Calculated properties

According to DD-PBE0 on HSE06 geometries, Si on Hf's site next to Sn on Hf's site in monoclinic HfO2 (space group P21/c) (charge +1, spin 1/2, about C1 symmetry, nucleus: Hf with 7 O at 2.02 to 2.28 Å, 2.15 Å from the atom with the most spin) has a Voronoi atomic spin population ρ of -0.004 electrons.
According to harmonic transition-state theory on optB88-vdW//rev-vdW-DF2, the reaction Si3H8* → SiH3SiH2* + SiH3* on Si-terminated MnP-type RhSi(011) (axes b < a < c) precovered with 4.4 CH2CHCH2 per nm² (periodic surface cell of 1.58 square nanometres) (remark: the same calculation in rev-vdW-DF2 missed its lab check on clean surfaces' barriers; the layer rearranges into a higher form than its reference, and a lower one may exist; no saddle, and the path may rise further) has a log10 of the site-normalized backward rate constant in s⁻¹ at unit coverages, 300 °C of -13.8.
At the DD-PBE0 on HSE06 geometries level, a substitutional ruthenium impurity at the germanium site (Ru_Ge) in argutite (germanium dioxide) (charge 0, spin 1, about D2h symmetry, nucleus: O with 2 Ge at 1.86 to 1.90 Å and 1 Ru at 1.95 Å, 1.95 Å from the atom with the most spin, mean of 4 alike) shows a ¹⁷O hyperfine coupling (A_xx + A_yy + A_zz)/3 of -3.21 MHz, an anisotropic part b of the ¹⁷O hyperfine interaction (A∥ = a_iso + 2b) of -7.19 MHz, a ¹⁷O quadrupole coupling constant of 6.53 MHz and a Voronoi atomic spin population ρ of 0.075 electrons.
At the rev-vdW-DF2 level, the reaction HCOOH* → COOH* + H* on Mo(110) precovered with 7.1 CO per nm² (1.12 nm² cell) (remark: the barrier may be too high, as the path starts above the reactants' lowest state) shows a length of the breaking C-H bond in the transition state of 1.31 Å, a ν_imag of the transition state (magnitude, slab frozen) of 129 1/cm, a Bader charge on the adsorbate in the transition state (net) of -0.74 e and a ZPE correction to E_a,fwd of -0.12 eV.